First-principles data

Compound; Method; Remark; Result
substitutional Sb impurity at a lattice site 2.1 Å beneath the (0001) surface of Ru; RPBE on rescaled rev-vdW-DF2 geometries; the same calculation in rev-vdW-DF2 missed its lab check on pure metals; "substitutional incorporation energy (Sb source: gaseous SbH3 minus 3/2 H2, Ru sink: crystalline Ru) -0.08 eV; impurity segregation energy, E(this site) − E(same site type 4.2 Å deep) -0.04 eV"
one arsenic atom incorporated on the aluminum sublattice of IrAl at 2.2 Å below the Al/Ir-terminated (110) face; BEEF-vdW on rescaled rev-vdW-DF2 geometries; the same calculation in rev-vdW-DF2 missed its lab check on pure metals; "substitutional incorporation energy (As source: gaseous AsH3 minus 3/2 H2, Al sink: crystalline Al) 2.01 eV; impurity segregation energy, E(this site) − E(same site type 4.4 Å deep) -0.73 eV"